Simulation summary

According to r2SCAN meta-GGA, Al4As4SZn (R3m) (+2.4% biaxial strain in the (0001) plane, other dimensions held) has an elastic strain energy of 14.08 meV/atom and an avg. in-plane stress (+ = tension) of 4.000 GPa.
According to DFT (PBEsol), CuH6IrK2 (P-3m1) (+0.5% biaxial strain in the (0001) plane) has an elastic strain energy of 0.030 meV/atom and an avg. in-plane stress (+ = tension) of 0.268 GPa.
According to MACE-MPA-0+D3(BJ) (machine-learned potential), LiThNSe (R-3m) (+6.75% shear strain between [11-20] and [1-100]) has an elastic strain energy of 11.85 meV/atom and a τ_shear of 2.978 GPa.
According to TM, AlN3Sc2 (I4/mmm) (+2% biaxial strain in the (001) plane, other dimensions held) has an elastic strain energy of 11.48 meV/atom and an avg. in-plane stress (+ = tension) of 8.882 GPa.
At the PET-OMAD-S (machine-learned potential) level, BaPb4SrTe6 (C2/m) (-1.2% uniaxial strain along [010]) shows an elastic strain energy of 0.566 meV/atom and a longitudinal stress in uniaxial tension (+) or compression (−) of -0.417 GPa.
At the BEEF-vdW level, AsLa2NbO8 (I-4m2) (+2% biaxial strain in the (100) plane) shows an elastic strain energy of 8.635 meV/atom and an avg. in-plane stress (+ = tension) of 4.279 GPa.
According to r2SCAN meta-GGA, Ga2MgN4Si (I-42m) (+3% biaxial strain in the (001) plane) has an elastic strain energy of 12.99 meV/atom and an avg. in-plane stress (+ = tension) of 6.276 GPa.
At the DFT (PBEsol) level, ordered Ga0.25Al0.75N (R-3m) (-3% biaxial strain in the (0001) plane, other dimensions held) shows an elastic strain energy of 36.48 meV/atom and an avg. in-plane stress (+ = tension) of -24.18 GPa.
At the MACE-MPA-0 (machine-learned potential) level, dititanium nitride (P-3m1) (+1.2% shear strain between [11-20] and [1-100]) shows an elastic strain energy of 0.751 meV/atom and a τ_shear of 1.621 GPa.
At the DFT (PBEsol) level, GeMgS4Zn (I-4) (+1.2% uniaxial strain along [110]) shows an elastic strain energy of 0.572 meV/atom and a longitudinal stress in uniaxial tension (+) or compression (−) of 0.715 GPa.
At the SevenNet-0 (machine-learned potential) level, wurtzite beryllium oxide (+2.4% uniaxial strain along [1-100]) shows an elastic strain energy of 4.235 meV/atom and a longitudinal stress in uniaxial tension (+) or compression (−) of 8.005 GPa.
According to PET-MAD-S 1.6 (machine-learned potential), Hg2Se3TeZn2 (Cm) (-1.2% biaxial strain in the (001) plane) has an elastic strain energy of 1.705 meV/atom and an avg. in-plane stress (+ = tension) of -0.814 GPa.
At the MACE-MPA-0 (machine-learned potential) level, Ag2Ga2SSeTe2 (C2) (+0.5% biaxial strain in the (001) plane) shows an elastic strain energy of 0.228 meV/atom and an avg. in-plane stress (+ = tension) of 0.266 GPa.
According to HISS, CSi6Sn (Pm) (-0.75% biaxial strain in the (100) plane) has an elastic strain energy of 1.192 meV/atom and an avg. in-plane stress (+ = tension) of -1.639 GPa.
At the DFT (PBEsol) level, zincblende magnesium selenide (F-43m) (-1.2% biaxial strain in the (111) plane) shows an elastic strain energy of 2.033 meV/atom and an avg. in-plane stress (+ = tension) of -1.020 GPa.
According to OFR2, ordered Si1.5Ge0.5C3 (Cm) (+1.5% biaxial strain in the (100) plane) has an elastic strain energy of 6.097 meV/atom and an avg. in-plane stress (+ = tension) of 6.714 GPa.